{"formula": "trigonal AlCo₂Si₂", "sg": "P-3m1", "case": "at T = 300 K", "xc": "r2SCAN", "third-order force as a percentage of the second-order force for classical thermal displacements": 15, "% of heat-carrying phonon scattering from 4ph processes": 4, "percentage of κ_lat carried by phonon coherences": 1}